Simulation summary

Task: estimate the r2SCAN+rVV10 shifted to the HSE06 gap result for C4H4AgN3O2 (space group Pca21).
Answer: onset of direct absorption at 1 per μm 5.21 eV, theoretical onset above band gap 0.01 eV, onset of direct absorption at 10 per μm 5.43 eV, direct absorption at 589 nm 0.00 per μm and efficiency of an ideal solar cell 0.5 μm thick by direct absorption 0.0 %

Q: What does DFT (r2SCAN) give for BaLaZn2Ge2 (space group P-3m1)?
A: The mean Bader basin volume (Ba) is 29.1 Å³, the mean Bader basin volume (La) is 23.5 Å³, the mean Bader basin volume (Zn) is 20.3 Å³ and the mean Bader basin volume (Ge) is 29.3 Å³.

Task: estimate the DFT (r2SCAN) result for BiP3O9 (space group P21/c).
Answer: elastic constant (C44) 28.4 GPa, elastic constant (C55) 16.2 GPa, elastic constant (C66) 10.2 GPa, elastic constant (C15) -4.2 GPa, elastic constant (C25) -5.8 GPa and elastic constant (C35) -8.1 GPa

Task: estimate the hybrid DFT (HSE06) result for ZnGe2VO6 (space group P21/c).
Answer: theoretical least direct gap 1.04 eV

Task: estimate the r2SCAN shifted to the HSE06 gap result for Cs2KSn2F7 (space group C2/m).
Answer: onset of direct absorption at 1 per μm 4.52 eV, theoretical onset above band gap 0.25 eV, onset of direct absorption at 10 per μm 4.86 eV, direct absorption at 589 nm 0.00 per μm and efficiency of an ideal solar cell 0.5 μm thick by direct absorption 0.0 %

Task: estimate the DFT (r2SCAN) result for La2Ni3RhSb4 (space group P-4m2).
Answer: resistivity times mean free path along worst axis 35.4 ×10⁻¹⁶ Ω m²

Task: estimate the DFT (r2SCAN) result for YMgInGe₂ (space group P3m1, No. 156).
Answer: interband ε2 (0.5 eV) 2.9, interband ε2 (0.75 eV) 6.2, interband ε2 (1 eV) 15, interband ε2 (1.25 eV) 21, interband ε2 (1.5 eV) 23 and interband ε2 (2 eV) 22

Q: What does DFT (r2SCAN) give for BaPtIn₅ (space group P4/mmm, No. 123)?
A: The mean Bader basin volume (Ba) is 25.2 Å³, the mean Bader basin volume (Pt) is 26.5 Å³ and the mean Bader basin volume (In) is 26.5 Å³.

Q: What does DFT (r2SCAN) give for MnBe₁₂ (space group I4/mmm, No. 139)?
A: The volume is 8.2 Å³ per atom.

Q: What does DFT (r2SCAN) give for Sm₄Si₂O₇Se₃ (space group I4₁/amd, No. 141)?
A: The electron density of states mass is 4.2 m_e, the effective density of conduction states at 300 K is 2.1e+20 per cm³, the distance to the next conduction band is 0.00 eV, the hole mass is 1.0 m_e, the hole density of states mass is 0.95 m_e and the effective density of valence states at 300 K is 2.3e+19 per cm³.

Q: What does DFT (r2SCAN) give for NaLi₆SbO₆ (space group R3̄m, No. 166)?
A: The nearest neighbours (Li–O) is 1.91 Å, the nearest neighbours (Sb–O) is 2.01 Å and the nearest neighbours (Na–Li) is 2.93 Å.

Q: What does DFT (r2SCAN) give for Ni₃AuN (space group Pm3̄m, No. 221)?
A: The plasma frequency is 4.23 eV, the rms Fermi velocity is 3.17 ×10⁵ m/s, the resistivity times mean free path is 9.39 ×10⁻¹⁶ Ω m² and the spin polarisation of current is 10 %.

Task: estimate the DFT (r2SCAN) result for GdHS (space group P6̄m2, No. 187).
Answer: mean spins with what they induce (Gd) 7 μB

Task: estimate the r2SCAN+rVV10 shifted to the HSE06 gap result for BaAgScSe₃ (space group P2₁/m, No. 11).
Answer: theoretical onset above band gap 0.64 eV, onset of direct absorption at 10 per μm 2.86 eV, direct absorption at 589 nm 1.1 per μm and efficiency of an ideal solar cell 0.5 μm thick by direct absorption 16.6 %

Q: What does DFT (r2SCAN) give for BaSrAuSi3 (space group Fmmm)?
A: The interband ε2 (0.5 eV) is 16, the interband ε2 (0.75 eV) is 23, the interband ε2 (1 eV) is 11, the interband ε2 (1.25 eV) is 8.6, the interband ε2 (1.5 eV) is 12 and the interband ε2 (2 eV) is 14.

Task: estimate the r2SCAN shifted to the HSE06 gap result for Ca₂ZrO₄ (space group Pbam, No. 55).
Answer: refractive index at 589 nm (along a) 1.93, refractive index at 589 nm (along b) 1.93 and refractive index at 589 nm (along c) 1.97

Q: What does r2SCAN+rVV10 give for ErCl₃ (space group C2/m, No. 12) (remark: 4f levels left out)?
A: The energy above hull is 12 meV/atom and the density is 3.92 g/cm³.
In experiments on it, the density is 3.77 g/cm³.

Task: estimate the DFT (r2SCAN) result for La3NiAu3 (space group Imm2).
Answer: mean Bader charge (La) 1.50 e, mean Bader charge (Ni) -0.56 e and mean Bader charge (Au) -1.32 e

Q: What does DFT (r2SCAN) give for BaMg₁₁Ag (space group C2/m, No. 12)?
A: The interband ε2 (0.5 eV) is 134, the interband ε2 (0.75 eV) is 74, the interband ε2 (1 eV) is 42, the interband ε2 (1.25 eV) is 41, the interband ε2 (1.5 eV) is 35 and the interband ε2 (2 eV) is 15.

Task: estimate the DFT (r2SCAN) result for Ti₄ZnBi (space group Cmmm, No. 65).
Answer: mean Bader basin volume (Ti) 14.7 Å³, mean Bader basin volume (Zn) 20.0 Å³ and mean Bader basin volume (Bi) 28.3 Å³

Q: What does DFT (r2SCAN) give for La3CoSiS7 (space group P63)?
A: The distance to the next valence band of its spin is 0.28 eV.

Q: What does DFT (r2SCAN) give for SrYNi₂As₂ (space group P3̄m1, No. 164)?
A: The mean Bader basin volume (Sr) is 18.8 Å³, the mean Bader basin volume (Y) is 14.9 Å³, the mean Bader basin volume (Ni) is 17.1 Å³ and the mean Bader basin volume (As) is 25.4 Å³.

Task: estimate the r2SCAN+U result for KSr₂NpO₅ (space group Immm, No. 71).
Answer: nearest neighbours (Np–O) 2.12 Å, nearest neighbours (Sr–O) 2.41 Å and nearest neighbours (K–O) 3.13 Å

Q: What does DFT (r2SCAN) give for BaCuInF₇ (space group C2/c, No. 15)?
A: The gap slope with pressure is -49.4 meV/GPa, the theoretical gap slope with log volume is 2.20 eV, the theoretical least direct gap slope with log volume is 2.21 eV, the log moment slope with log volume is 0.15 and the hydrostatic bulk modulus is 44.6 GPa.